First-principles data

BaPd3Rh4O12 (Im-3) was studied in r²SCAN, where its electrons per atom (filled shells, Ba 5p) equals 5.8, its band centre from the Fermi level (filled shells, Ba 5p) equals -11.03 eV, its electrons per atom (filled shells, Pd 4d) equals 8.3, its band centre from the Fermi level (filled shells, Pd 4d) equals -2.54 eV, its electrons per atom (filled shells, Rh 4d) equals 7.2 and its band centre from the Fermi level (filled shells, Rh 4d) equals -3.11 eV. Ga1 Ge1 Hf4 (I422, No. 97) was studied in r²SCAN, where its electrons per atom (filled shells, Hf 5d) equals 3.0, its band centre from the Fermi level (filled shells, Hf 5d) equals -1.39 eV, its electrons per atom (filled shells, Ga 4s) equals 1.1, its band centre from the Fermi level (filled shells, Ga 4s) equals -6.60 eV, its electrons per atom (filled shells, Ga 4p) equals 2.5 and its band centre from the Fermi level (filled shells, Ga 4p) equals -2.55 eV. Within r²SCAN, As4 Sc5 Te1 (Immm, No. 71) is found to have an electrons per atom (filled shells, Sc 3d) of 1.8, an electrons per atom (filled shells, As 4s) of 1.6, a band centre from the Fermi level (filled shells, As 4s) of -11.17 eV, an electrons per atom (filled shells, As 4p) of 4.1, a band centre from the Fermi level (filled shells, As 4p) of -3.09 eV and an electrons per atom (filled shells, Te 5s) of 1.7. Within r²SCAN+rVV10, Cs4Au6S5 (P31m) is found to have an electrons per atom (filled shells, Cs 5p) of 6.0, a band centre from the valence band top (filled shells, Cs 5p) of -8.06 eV, an electrons per atom (filled shells, Au 5d) of 9.6, a band centre from the valence band top (filled shells, Au 5d) of -3.05 eV, an electrons per atom (filled shells, S 3p) of 4.9 and a band centre from the valence band top (filled shells, S 3p) of -2.52 eV. Within r²SCAN, Ag1 Bi1 Pd14 (P4/mmm, No. 123) is found to have an electrons per atom (filled shells, Bi 6p) of 2.9 and a band centre from the Fermi level (filled shells, Bi 6p) of -4.66 eV. Within r²SCAN, Ca3Zn2Ga4 (C2/m) is found to have an electrons per atom (filled shells, Zn 3d) of 10, a band centre from the Fermi level (filled shells, Zn 3d) of -7.35 eV, an electrons per atom (filled shells, Ga 4s) of 1.4, a band centre from the Fermi level (filled shells, Ga 4s) of -6.32 eV, an electrons per atom (filled shells, Ga 4p) of 3.0 and a band centre from the Fermi level (filled shells, Ga 4p) of -2.13 eV. F5 Li1 Ti1 (C2/c, No. 15) was studied in r²SCAN, where its electrons per atom (filled shells, Ti 3d) equals 1.7, its band centre from the valence band top (filled shells, Ti 3d) equals -2.82 eV, its electrons per atom (filled shells, F 2p) equals 5.6 and its band centre from the valence band top (filled shells, F 2p) equals -1.63 eV. Within r²SCAN, Co1 Sn1 Th1 (P6̄2m, No. 189) is found to have an electrons per atom (filled shells, Th 6d) of 2.9, a band centre from the Fermi level (filled shells, Th 6d) of -2.66 eV, an electrons per atom (filled shells, Th 5f) of 0.6, a band centre from the Fermi level (filled shells, Th 5f) of -1.57 eV, an electrons per atom (filled shells, Co 3d) of 8.0 and a band centre from the Fermi level (filled shells, Co 3d) of -1.57 eV. SrNi3Sn2 (C2/m) was studied in r²SCAN, where its electrons per atom (filled shells, Ni 3d) equals 9.0, its band centre from the Fermi level (filled shells, Ni 3d) equals -1.66 eV, its electrons per atom (filled shells, Sn 5s) equals 1.5, its band centre from the Fermi level (filled shells, Sn 5s) equals -7.84 eV, its electrons per atom (filled shells, Sn 5p) equals 3.2 and its band centre from the Fermi level (filled shells, Sn 5p) equals -3.07 eV. Co2 Ga1 Y1 (R3̄m, No. 166) was studied in r²SCAN, where its electrons per atom (filled shells, Ga 4p) equals 2.8 and its band centre from the Fermi level (filled shells, Ga 4p) equals -3.06 eV. Within r²SCAN, Ni4 P16 W1 (C2/c, No. 15) is found to have an electrons per atom (filled shells, W 5d) of 5.3, a band centre from the Fermi level (filled shells, W 5d) of -3.77 eV, an electrons per atom (filled shells, Ni 3d) of 8.7, a band centre from the Fermi level (filled shells, Ni 3d) of -3.44 eV, an electrons per atom (filled shells, P 3p) of 3.4 and a band centre from the Fermi level (filled shells, P 3p) of -5.22 eV. Within r²SCAN, Al1 Ir1 Si1 (Amm2, No. 38) is found to have an electrons per atom (filled shells, Ir 5d) of 8.1, a band centre from the Fermi level (filled shells, Ir 5d) of -3.84 eV, an electrons per atom (filled shells, Al 3p) of 2.0, a band centre from the Fermi level (filled shells, Al 3p) of -5.03 eV, an electrons per atom (filled shells, Si 3p) of 2.8 and a band centre from the Fermi level (filled shells, Si 3p) of -4.62 eV. C₁₆H₁₂N₄S₂ (P1̄, No. 2) was studied in r²SCAN+rVV10, where its electrons per atom (filled shells, S 3p) equals 4.4 and its band centre from the valence band top (filled shells, S 3p) equals -1.47 eV. Within r²SCAN, Fe5ZnGa2 (I4/mmm) is found to have an electrons per atom (filled shells, Fe 3d) of 6.8, a band centre from the Fermi level (filled shells, Fe 3d) of -2.74 eV, an electrons per atom (filled shells, Zn 3d) of 9.9, a band centre from the Fermi level (filled shells, Zn 3d) of -7.95 eV, an electrons per atom (filled shells, Ga 4s) of 1.4 and a band centre from the Fermi level (filled shells, Ga 4s) of -7.54 eV. Hf5ZnSb3 (P63/mcm) was studied in r²SCAN, where its electrons per atom (filled shells, Sb 5p) equals 3.5 and its band centre from the Fermi level (filled shells, Sb 5p) equals -4.18 eV. Within r²SCAN+U, F17 Mn12 O7 (P1, No. 1) is found to have an electrons per atom (filled shells, Mn 3d) of 5.0, a band centre from the Fermi level (filled shells, Mn 3d) of -3.76 eV, an electrons per atom (filled shells, O 2p) of 5.1, a band centre from the Fermi level (filled shells, O 2p) of -3.72 eV, an electrons per atom (filled shells, F 2p) of 5.7 and a band centre from the Fermi level (filled shells, F 2p) of -5.69 eV. C₁₀H₈ClCuN₂S (P1̄, No. 2) was studied in r²SCAN+rVV10, where its electrons per atom (filled shells, N 2p) equals 2.9, its band centre from the valence band top (filled shells, N 2p) equals -6.40 eV, its electrons per atom (filled shells, H 1s) equals 0.6, its band centre from the valence band top (filled shells, H 1s) equals -7.22 eV, its electrons per atom (filled shells, Cu 3d) equals 9.7 and its band centre from the valence band top (filled shells, Cu 3d) equals -0.88 eV. Ge1 La1 Rh2 Sn1 (P4/nmm, No. 129) was studied in r²SCAN, where its electrons per atom (filled shells, La 5d) equals 2.0, its band centre from the Fermi level (filled shells, La 5d) equals -2.57 eV, its electrons per atom (filled shells, La 4f) equals 0.2, its band centre from the Fermi level (filled shells, La 4f) equals -1.82 eV, its electrons per atom (filled shells, Rh 4d) equals 8.4 and its band centre from the Fermi level (filled shells, Rh 4d) equals -2.64 eV. Cd3 Li1 O4 Rb1 (Cm, No. 8) was studied in r²SCAN, where its electrons per atom (filled shells, Rb 4p) equals 5.9, its band centre from the valence band top (filled shells, Rb 4p) equals -9.86 eV, its electrons per atom (filled shells, Cd 4d) equals 9.9, its band centre from the valence band top (filled shells, Cd 4d) equals -6.57 eV, its electrons per atom (filled shells, O 2p) equals 5.3 and its band centre from the valence band top (filled shells, O 2p) equals -1.54 eV. C6H11BrN2O (P-1) was studied in r²SCAN+rVV10, where its electrons per atom (filled shells, N 2p) equals 3.8, its band centre from the valence band top (filled shells, N 2p) equals -6.27 eV, its electrons per atom (filled shells, Br 4p) equals 5.7 and its band centre from the valence band top (filled shells, Br 4p) equals -0.93 eV. Pd1 Pt5 Te12 (C2/m, No. 12) was studied in r²SCAN+rVV10, where its electrons per atom (filled shells, Pd 4d) equals 9.1, its band centre from the Fermi level (filled shells, Pd 4d) equals -4.05 eV, its electrons per atom (filled shells, Pt 5d) equals 8.8, its band centre from the Fermi level (filled shells, Pt 5d) equals -4.37 eV, its electrons per atom (filled shells, Te 5s) equals 1.9 and its band centre from the Fermi level (filled shells, Te 5s) equals -11.92 eV. SrLaPdGe2 (C2/m) was studied in r²SCAN, where its electrons per atom (filled shells, La 5d) equals 2.0, its band centre from the Fermi level (filled shells, La 5d) equals -2.18 eV, its electrons per atom (filled shells, La 4f) equals 0.2, its band centre from the Fermi level (filled shells, La 4f) equals -1.51 eV, its electrons per atom (filled shells, Pd 4d) equals 9.3 and its band centre from the Fermi level (filled shells, Pd 4d) equals -3.05 eV. Within r²SCAN, Ir1 Ni1 (C2/m, No. 12) is found to have an electrons per atom (filled shells, Ni 3d) of 8.7, a band centre from the Fermi level (filled shells, Ni 3d) of -2.16 eV, an electrons per atom (filled shells, Ir 5d) of 7.9 and a band centre from the Fermi level (filled shells, Ir 5d) of -3.88 eV. Within r²SCAN, In1 Rh1 Sn2 (Cmcm, No. 63) is found to have an electrons per atom (filled shells, Rh 4d) of 8.5, a band centre from the Fermi level (filled shells, Rh 4d) of -2.90 eV, an electrons per atom (filled shells, In 5s) of 1.3, a band centre from the Fermi level (filled shells, In 5s) of -5.22 eV, an electrons per atom (filled shells, In 5p) of 1.7 and a band centre from the Fermi level (filled shells, In 5p) of -4.38 eV. Al1 Cu2 Ga1 Sr1 (P4/nmm, No. 129) was studied in r²SCAN, where its electrons per atom (filled shells, Al 3p) equals 2.7 and its band centre from the Fermi level (filled shells, Al 3p) equals -2.26 eV. O6 Pm2 U1 (Immm, No. 71) was studied in r²SCAN, where its electrons per atom (filled shells, O 2p) equals 4.7 and its band centre from the valence band top (filled shells, O 2p) equals -2.00 eV. Within r²SCAN, Ga3 Pd2 Sc3 (P6̄2m, No. 189) is found to have an electrons per atom (filled shells, Sc 3d) of 1.8, a band centre from the Fermi level (filled shells, Sc 3d) of -2.23 eV, an electrons per atom (filled shells, Pd 4d) of 9.2, a band centre from the Fermi level (filled shells, Pd 4d) of -3.92 eV, an electrons per atom (filled shells, Ga 4s) of 1.2 and a band centre from the Fermi level (filled shells, Ga 4s) of -6.30 eV. O7 S1 Te2 (Pmn2₁, No. 31) was studied in r²SCAN+rVV10, where its electrons per atom (filled shells, O 2p) equals 4.9 and its band centre from the valence band top (filled shells, O 2p) equals -3.17 eV. Within r²SCAN, Mg23Al30 (R-3) is found to have an electrons per atom (filled shells, Al 3p) of 2.7 and a band centre from the Fermi level (filled shells, Al 3p) of -3.59 eV. Within r²SCAN, Nb4BBi2 (I4/m) is found to have an electrons per atom (filled shells, Nb 4d) of 4.3, a band centre from the Fermi level (filled shells, Nb 4d) of -2.52 eV, an electrons per atom (filled shells, B 2p) of 2.4, a band centre from the Fermi level (filled shells, B 2p) of -3.78 eV, an electrons per atom (filled shells, Bi 6s) of 1.6 and a band centre from the Fermi level (filled shells, Bi 6s) of -11.60 eV. Within r²SCAN, Ba1 Cs1 Hg4 (P6/mmm, No. 191) is found to have an electrons per atom (filled shells, Cs 5p) of 6.0, a band centre from the Fermi level (filled shells, Cs 5p) of -10.18 eV, an electrons per atom (filled shells, Ba 5p) of 6.0, a band centre from the Fermi level (filled shells, Ba 5p) of -14.41 eV, an electrons per atom (filled shells, Hg 5d) of 10 and a band centre from the Fermi level (filled shells, Hg 5d) of -7.59 eV. C1 Fe1 Pd1 Y2 (P4/mmm, No. 123) was studied in r²SCAN, where its electrons per atom (filled shells, Y 4d) equals 2.0, its band centre from the Fermi level (filled shells, Y 4d) equals -2.24 eV, its electrons per atom (filled shells, Fe 3d) equals 6.7, its band centre from the Fermi level (filled shells, Fe 3d) equals -2.20 eV, its electrons per atom (filled shells, Pd 4d) equals 9.3 and its band centre from the Fermi level (filled shells, Pd 4d) equals -2.96 eV.